compound  symmetry  case  functional  remark  result
CdGeS2  I4/mcm  +3.6% biaxial strain in the (001) plane  optB88-vdW  -  N(EF) 0.396 states/eV per atom; E_strained − E_unstrained 5.205 meV atom⁻¹; average in-plane stress (tensile positive) 0.797 GPa
TaNbC  P-3m1  (11-20) biaxial strain, ε = +0.75%  DFT (r2SCAN)  -  volume 14.1 Å^3/atom
EuPd2Sn2  P4/nmm  (100) biaxial strain, ε = +0.75%  DFT (PBEsol)  doubtful  density of states within about 0.2 eV of the Fermi energy 1.042 states/eV per atom; spin polarization near EF 55.97 %
CdPbSeTe  P3m1  -  DFT (r2SCAN)  -  calculated min. direct gap 1.803 eV
W2MoSi6  C222  -  PET-OMAD-S (machine-learned potential)  -  volume 13.3 Å^3/atom
wurtzite boron nitride  -  uniaxial [0001] strain of +1.5%  DFT (r2SCAN)  -  directionally averaged hole effective mass (harmonic mean) 0.661 m_e; E_strained − E_unstrained 4.211 meV atom⁻¹; uniaxial stress σ (positive in tension) 14.96 GPa
cubic scandium nitride  -  -  DFT-LDA  -  density of states within about 0.2 eV of the Fermi energy 0.031 states/eV per atom; polycrystalline shear modulus in the Voigt-Reuss-Hill approximation 172.2 GPa; Hill-averaged Young's modulus 409.9 GPa; elastic stiffness constant C11 445.9 GPa; elastic stiffness constant C12 108.0 GPa; elastic stiffness constant C44 174.4 GPa
TiTaNbC3  Pm  -  DFT (r2SCAN)  -  density of states within about 0.4 eV of the Fermi energy 0.308 states/eV per atom